Task: estimate the rev-vdW-DF2//r²SCAN+rVV10 result for SiCl2 on the bare p(2×2)-reconstructed Si(100) surface with buckled dimers (coverage 0.85 per nm², intact) (remark: the same calculation in r2SCAN+rVV10 missed its lab check; at best metastable, as a reacted form is lower in r2SCAN+rVV10).
Answer: adsorption energy (negative if bound) -2.23 eV

Task: estimate the r²SCAN+rVV10 result for 3-hexyne adsorbed on α-cristobalite SiO2(101) with 2.4 OSiMe3 and 2.4 OH per nm² (coverage 0.61 per nm², intact) (remark: not checked against measurements; distant slab atoms move, so it may depend on the cell's size; one of several forms of this termination; at best metastable, as a reacted form is lower in r2SCAN+rVV10).
Answer: adsorption energy (negative if bound) -0.74 eV